Calculated properties

formula, space group, system, measured, functional, remark, result
hexagonal CoAg6O4, "P63mc, hexagonal", -, -, PBE+U, -, magnetic moment per atom 0.28 Bohr magnetons per atom
WMoAl10, P312, +2% biaxial strain in the (0001) plane, -, PBE, -, cell parameter a 5.010 Å; unit-cell parameter c 8.802 Å; D_calc 4.771 g/cc; average nearest-neighbour interatomic distance 2.755 Å; shortest Al–neighbor distance in the first coordination shell 2.748 Å; largest Al–ligand distance in the first coordination shell 2.953 Å
orthorhombic GeSiO4, "Cmmm, orthorhombic", biaxially strained by +1% in the (001) plane, -, RPBE, -, computed band gap 2.78 eV
tetragonal CrTiCN, "P4/mmm, tetragonal", -, -, PBE, not the ground state, bulk modulus K 242 GPa
monoclinic Al3B5As8, "Pm, monoclinic", -, -, PW91, -, computed band gap 0.00 eV
InGa2PAs2, P3m1, "+3% uniaxial strain along [11-20], other dimensions held", -, PBE, -, frequency of the lowest Γ-point optical mode (negative values denote imaginary frequencies) 46.48 cm⁻¹
trigonal Sn3S2Se, "P-3m1, trigonal", "ε_[11-20] = +1%, uniaxial", -, PBEsol, -, cell parameter a 4.115 Å; unit-cell parameter c 10.02 Å; D_calc 5.609 g/cc; average nearest-neighbour interatomic distance 2.891 Å; shortest S–neighbor distance in the first coordination shell 2.877 Å; largest S–ligand distance in the first coordination shell 2.887 Å
HfO2, P42/nmc, +2% uniaxial strain along [001], unstrained HfO2 (phase not stated): smallest direct gap 5.9 eV, HSE06@PBE, -, computed minimum direct band gap 6.586 eV
AsSc3SeTe5, -, sheet, -, LDA, doubtful, electron affinity χ 5.12 eV
trigonal Zn2MgSe3, "P3m1, trigonal", -, -, PBEsol+D3, -, enthalpy of formation -0.82 eV per atom
triclinic Na7KB4O10, "P1, triclinic", -, -, MACE-MPA-0 (machine-learned potential), -, frequency of the lowest Γ-point optical mode (negative values denote imaginary frequencies) 71.88 cm⁻¹
Mg2Cd2STe3, Pmm2, -, -, PET-OMat-S (machine-learned potential), -, V/N 32.4 Å³/atom
monoclinic SnZrS4, "P2/m, monoclinic", at 4 GPa, -, PBE+D3(BJ), -, computed band gap 0.00 eV
monoclinic scandium aluminate, "Cm, monoclinic", -, -, PBE, doubtful, m_e* 1.28 m0
fluorite-type Al2Cu, Fm-3m, -, "Al2Cu (θ, I4/mcm): density 4.36 g/cm³", PBEsol, -, cell parameter a 5.730 Å; D_calc 4.148 g/cc; average nearest-neighbour interatomic distance 2.481 Å
tungsten disulphide, -, "ultrathin sheet, under an in-plane biaxial strain of -1%", -, PBE, doubtful, m_e* 0.32 m0
rhombohedral BTO, "R3m, rhombohedral", "(0001) biaxial strain, ε_∥ = +2%, ε_⊥ = 0", -, AM05, -, m_h* (harmonic average over directions) 1.394 m0; strain energy 8.824 meV/atom; mean in-plane stress σ_∥ (positive = tensile) 5.480 GPa
Ga2AlAs3, P3m1, -, -, PBEsol, -, m_h* (harmonic average over directions) 0.112 m0; G_Hill 41.91 GPa; Young's modulus E in the Hill approximation 104.9 GPa; elastic stiffness constant C11 134.1 GPa; elastic stiffness constant C12 42.88 GPa
monoclinic Bi2AuAgK4, "C2/m, monoclinic", biaxially strained by -0.5% in the (100) plane, -, r2SCAN, -, cell parameter a 8.252 Å; unit-cell parameter b 10.61 Å; unit-cell parameter c 6.437 Å; D_calc 5.182 g/cc; average nearest-neighbour interatomic distance 3.184 Å; shortest Au–neighbor distance in the first coordination shell 2.763 Å
orthorhombic Zn4Mg3S3Se4, "Imm2, orthorhombic", -, -, PBEsol, -, m_h* (harmonic average over directions) 0.438 m0
tetragonal BiLiTl2Cl6, "P4/mmm, tetragonal", -, -, r2SCAN, doubtful: it includes the strain energy of another functional's geometry, enthalpy of formation -1.31 eV per atom
orthorhombic MoW3S8, "Pmm2, orthorhombic", -, -, PBE+D3(BJ), -, largest W–ligand distance in the first coordination shell 2.407 Å
Co3CdN, Pm-3m, no spin, -, r2SCAN, doubtful: it includes the strain energy of another functional's geometry, total energy with respect to the ferromagnetically initialised solution 237.8 meV per Co atom
tetragonal Zr2HfGeO8, "I-4, tetragonal", "(001) biaxial strain, ε_∥ = +1%, ε_⊥ = 0", -, HSE06@PBE, -, computed band gap 6.16 eV